Calculated properties

BEEF-vdW run on Mn6Co6WGe5 (P-62m), middle pair (remark: doubtful: it includes the strain energy of another functional's geometry) finished: pair interaction energy E_int (negative values indicate attraction) = -0.032 eV
DFT-r2SCAN run on Ni6V6O19Cl2 (P1), pair in the far arrangement (remark: doubtful: the cells may differ in a second way, such as a distortion that only some of them made, so their differences needn't come from the stated change) finished: pair interaction energy E_int (negative values indicate attraction) = -0.254 eV
DFT-r2SCAN run on Ag9Ga2Sn16 (Cm), pair in the far arrangement (remark: doubtful) finished: pair interaction energy E_int (negative values indicate attraction) = -0.010 eV
PET-OMAD-S (machine-learned potential) run on Zr3Ti5PN7 (P1), close pair finished: pair interaction energy E_int (negative values indicate attraction) = -0.345 eV